α-germanium(II) telluride in R3m, under 1 GPa by HSE06@PBE => calculated smallest direct gap 0.944 eV